Calculated properties

| crystal | space group | theory | elastic shear modulus [GPa] | Young's modulus [GPa] |
|---|---|---|---|---|
| Ru₁₄B₉ | P6̄ | r2SCAN | 166 | 425 |